Calculated properties

With r²SCAN molecular dynamics, we obtain for the recoil ejection of NH from the surface of Si<sub>3</sub>N<sub>4</sub> (amorphous, with F and NH, rearranged) (kick along the outward normal to the group NH as a whole, which has 2 N-Si bonds to the surface and whose N lies 0.68 Å below the highest atom, 1.16 nm² cell at 0 K, one trajectory after a recoil of 8.585 eV) (remark: a learned potential made the glass) a maximum substrate atom displacement at the moment of NH escape of 0.46 Å. With r²SCAN molecular dynamics, we obtain for the recoil ejection of SiF from the surface of (100) face of silicon, 2×1 reconstructed and covered with one chlorine per dimer atom, after 5.1 chlorine atoms per square nanometer are swapped for fluorine (kick along the outward normal to the group SiF as a whole, which has 3 Si-Si bonds to the surface and whose Si lies 1.93 Å below the highest atom, 1.18 nm² cell at 0 K, one trajectory after a recoil of 8.482 eV) a maximum substrate atom displacement at the moment of SiF escape of 1.38 Å. Calculations on the recoil ejection of HfF from the surface of fluorinated monoclinic HfO2(001), with 7.6 bridging F per nm² (kick along the outward normal to the group HfF as a whole with ligands that it shared with its neighbours, which has 4 Hf-O, 1 Hf-F and 1 F-Hf bonds to the surface and whose Hf lies 1.13 Å below the highest atom, 1.06 nm² cell at 0 K, one trajectory after a recoil of 14.26 eV) with r²SCAN molecular dynamics (remark: may be off, as the trajectory didn't conserve energy well) yield a maximum substrate atom displacement at the moment of HfF<sub>2</sub>O escape of 0.83 Å. Calculations on the recoil ejection of CH3 from the surface of amorphous SiO2 with 4.1 Si-CH3 per nm² (kick along the outward normal to the group CH3 as a whole, which has 1 C-Si bond to the surface and whose C lies 0.82 Å below the highest atom, 1.45 nm² cell at 0 K, one trajectory after a recoil of 4.993 eV) with r²SCAN molecular dynamics (remark: a learned potential made the glass) yield a maximum substrate atom displacement at the moment of CH<sub>3</sub> escape of 0.42 Å.